| Formula | Symmetry | Case | Theory | net magnetic moment μ [μB per atom] |
|---|---|---|---|---|
| MgCrO3 | R-3 | (0001) surface, 9.1 Å film | LDA | 0.40 |
| trigonal Co2 Fe3 Mn1 | P-3m1 | - | r2SCAN-L | 2.14 |
| Co3 Fe2 | - | thin film exposing the (0001) face, film thickness ~8 Å, {111}-oriented with respect to the parent cubic axes, Ni in place of the outermost Co | PBEsol | 1.89 |
| MnFe2PdNi2 | P4/mmm | (110) surface, 5.5 Å film | r2SCAN+rVV10 | 2.01 |
| monoclinic Co3 Ir1 Ni1 | Cm | - | LDA | 1.09 |
| monoclinic Ag1 Ni3 Ru2 | Pm | - | PBEsol | 0.29 |
| triclinic Au1 F6 Fe1 | P-1 | - | rev-vdW-DF2 | 0.52 |
| tetragonal Fe2 La3 N3 P2 | I4/mmm | (100) surface plane, thickness t = 5.6 Å | HISS | 0.48 |